Q: What does optB88-vdW//rev-vdW-DF2 give for the H2O* → OH* + H* step on the (211) facet of Rh precovered with 1.7 hfac per nm² (1.78 nm² cell, hfac: hexafluoroacetylacetonate) (remark: the same calculation in rev-vdW-DF2 missed its lab check on clean surfaces' barriers; the layer has a lower arrangement that the search missed; counts from the reactant's rearranged layer; the search may have missed a lower arrangement of the layer; any barrier to entering the layer is left out)?
A: The energy of the activated complex relative to the reactant in the gas phase is 0.04 eV.